Calculated properties

HSE06 gives nitrogen in an interstitial position (Nᵢ) in monoclinic ZrO₂ (charge 0, spin 1/2, about C1 symmetry, nucleus: Zr with 7 O at 2.05 to 2.35 Å and 1 N at 2.74 Å, 2.74 Å from the atom with the most spin) (remark: this charge is never the stable one; the isotropic part lacks core polarization) an axial ⁹¹Zr hyperfine coupling b (A∥ = a + 2b) of -0.68 MHz.

r2SCAN on HSE06 geometries predicts that hafnium-site silicon (Si_Hf) in HfZrO₄ in Pc, #7 (polar orthorhombic phase, Hf and Zr in alternate (001) planes, charge +1, spin 1/2, about C1 symmetry, nucleus: Zr with 7 O at 2.03 to 2.27 Å, 3.73 Å from the atom with the most spin) (remark: the isotropic part lacks core polarization; in a test radical the isotropic part was over 25% off the all-electron value) has an axial ⁹¹Zr hyperfine coupling b (A∥ = a + 2b) of -0.41 MHz.